Simulation summary

formula; space group; method; remark; ρ [g/cm³]; mean nearest-neighbor separation [Å]; lattice parameter along the a axis [Å]; lattice constant b [Å]; cell parameter along the c axis [Å]; ⟨d⟩ from the Mn site to its 4 NNs [Å]
BeHgMnTe₃; Imm2; DFT-HSE06; not the ground state; 6.016; 2.636; 4.315; 4.346; 19.06; 2.745